DFT-r2SCAN run on SrGaTeO5 (C2/c) finished: lightness (L*) = 37, color coordinate a* = -1, b* value = -10, C* = 10
r2SCAN+rVV10 run on orthorhombic Sb3Te (No. 63) finished: lightness (L*) = 93, color coordinate a* = 1, b* value = -1, C* = 2